Simulation summary

Q: What does DFT (r2SCAN) give for LaY2Co2B2O3 [I4/mmm] (-0.5% biaxial strain in the (001) plane)?
A: The (001) out-of-plane strain is 0.583 %.

Q: What does hybrid DFT (HSE06) give for Be2Cd3SSe4 [I-4m2] (-1.5% biaxial strain in the (001) plane)?
A: The (001) out-of-plane strain is 1.563 %.